First-principles data

A surface Al atom (bonded to 3 N and F; 1.8 Å below the adsorbate-free surface's top heavy atom; one of 2 alike) beside intact adsorbed PH3 on partially F-terminated AlN(0001) (three F to every four top Al atoms) (coverage 1.00 per nm²) was studied in r2SCAN ΔSCF on r2SCAN+rVV10 geometries (remark: its lab check passed, but had no case like this; the slab has an unscreened polarization field; a bond of the surface opens), where its final-state relaxation term in BE(Al 2p3/2) − BE(substrate Al 2p3/2) equals 0.28 eV.